DFT results

SiH2 adsorbed on the Mo(110) surface by r2SCAN+rVV10//rev-vdW-DF2 (remark: the same calculation in rev-vdW-DF2 missed its lab check) -> formation energy (reference species: SiH4(g), H2(g)) -2.00 eV
interstitial oxygen in amorphous gallium zinc oxide (Ga:Zn = 5:1), site hosting a peroxo group at defect charge 0, each O bound to two Ga (2.06, 2.07 Å for one and 1.93, 2.06 Å for the other), Fermi level at the bottom of the conduction band, with respect to 1/2 O2 by DD-PBE0 (remark: a learned potential made the glass; not checked against measurements, and a related check on crystals missed; one site in one model) -> E_f (q = 0) 0.74 eV, E_f (q = -2) -3.67 eV
V_O near the a-SiO2/a-InGaZnO4 interface, model 2, layer: amorphous InGaZnO4, distance from interface 2: 2.1 Å, bonded atoms: 1 Ga + 2 In + 1 Zn, Fermi level: VBM of a-InGaZnO4, reference: O2 molecules by HSE06 (remark: one site in one model; not checked against measurements) -> E_f (q = 0) 4.34 eV
CH2CHCHCH2O adsorbed on the Ru(10-15) surface by RPBE//rev-vdW-DF2 (remark: the same calculation in rev-vdW-DF2 missed its lab check) -> formation energy referenced to gas-phase CH4, H2O and H2 3.70 eV